Computed values

When MgBi2 intermetallic [C2/m, no. 12] is calculated with r2SCAN+SOC, the density of states within about 0.4 eV of the Fermi level is 0.419 states/eV per atom.